First-principles data

Calculations on a surface Ru atom (bonded to H and 9 Ru, and to As of the adsorbate; 1.1 Å below the adsorbate-free surface's top heavy atom) beside reacted AsH3 (split into As (on Ru) and 3 × H (on Ru)) on Ru(0001) surface with a 1/4 ML p(2×2) oxygen adlayer in hcp hollow sites (coverage 0.99 per nm²) with r²SCAN ΔSCF on r²SCAN+rVV10 geometries (remark: its lab check passed, but had no case like this; other products may be lower) yield a Ru 3d5/2 binding energy (referenced to the Fermi level, calibrated to one measured line) of 279.63 eV, a XPS chemical shift of Ru 3d5/2 from the substrate component of -0.37 eV, an initial-state contribution to the Ru 3d5/2 core-level shift relative to the substrate peak of -0.37 eV and a final-state relaxation term in BE(Ru 3d5/2) − BE(substrate Ru 3d5/2) of 0.00 eV.